Simulation summary

Si(100) 2×1 with both atoms of every dimer bearing one H, etch step (*Si)2(*SiH)SiH + H2O(g) + H2O(g) → (*Si)2SiH(OH) + *SiH2 + H2O(g) (H2O breaking the Si-Si dimer bond, with a second H2O as the proton's relay), 1.18 nm² surface cell by transition-state theory on rev-vdW-DF2//r2SCAN+rVV10 (remark: r2SCAN+rVV10 missed its lab check on barriers) => log10 of the rate constant of crossing the barrier in s⁻¹ (from the adsorbed state, 25 °C) -7.4, log10 of the rate constant of crossing the barrier in s⁻¹ (from the adsorbed state, 250 °C) 0.0, log10 of the rate constant of crossing the barrier in s⁻¹ (from the adsorbed state, 600 °C) 3.8
Si(001)-(2×1):H surface, apart from the reacting sites, reaction H2O(g) → OH* + H* (dissociative adsorption) at the two atoms of one dimer (bare Ge and bare Ge), 2.36 nm² surface cell by transition-state theory on ωB97M-V//r2SCAN+rVV10 (remark: r2SCAN+rVV10 missed its lab check on barriers) => log10 of the rate constant of crossing the barrier in s⁻¹ (from the adsorbed state, 800 °C) 8.5, log10 of the rate constant of crossing the barrier in s⁻¹ (from the adsorbed state, 1000 °C) 9.0
β-Si$_3$N$_4$(0001) substrate with reactive-site densities of 6.0 NH$_2$/nm² and 6.0 NH/nm², reaction N-AlMe2* + NH3 + NH3 → N-AlMe(NH2)* + CH4 + NH3 (co-reactant's ligand exchange; following N-H* + AlMe3 → N-AlMe2* + CH4; the grafted Al is bonded to one N and two NH2 of the surface), 1.50 nm² surface cell by transition-state theory on rev-vdW-DF2//r2SCAN+rVV10 (remark: r2SCAN+rVV10 missed its lab check on barriers) => log10 of the rate constant of crossing the barrier in s⁻¹ (from the adsorbed state, 100 °C) -5.6, log10 of the rate constant of crossing the barrier in s⁻¹ (from the adsorbed state, 200 °C) -2.1, log10 of the rate constant of crossing the barrier in s⁻¹ (from the adsorbed state, 300 °C) 0.2, log10 of the rate constant of crossing the barrier in s⁻¹ (from the adsorbed state, 400 °C) 1.9
amorphous SiO2 with 4.1 Si-CH3 per nm², etch step (*O)3Si(CH3) + HF(g) + H2O(g) → (*O)3SiF + CH4(g) + H2O(g) (HF replacing CH3, with H2O as the proton's relay), Si site with initial d(Si–O) = 1.62, 1.64, 1.67 Å and d(Si–C) = 1.85 Å, 1.45 nm² supercell by transition-state theory on r2SCAN+rVV10 (remark: this method missed its lab check on barriers; a lower path may exist; may include the release of crowding strain; one patch of a glass that a learned potential made; one site of one small amorphous model) => log10 of the rate constant of crossing the barrier in s⁻¹ (from the adsorbed state, 25 °C) -24.7, log10 of the rate constant of crossing the barrier in s⁻¹ (from the adsorbed state, 250 °C) -9.5, log10 of the rate constant of crossing the barrier in s⁻¹ (from the adsorbed state, 600 °C) -1.4
otherwise hydrogen-terminated silicon (001)-(2×1) with one carbon atom just below the adsorption site, reaction Si2H6(g) → SiH3* + SiH3* (dissociative adsorption) at the two atoms of one dimer (bare Si and bare Si), 2.36 nm² surface cell by transition-state theory on r2SCAN+rVV10 (remark: this method missed its lab check on barriers; a lower path may exist) => log10 of the rate constant of crossing the barrier in s⁻¹ (from the adsorbed state, 800 °C) 10.4, log10 of the rate constant of crossing the barrier in s⁻¹ (from the adsorbed state, 1000 °C) 10.7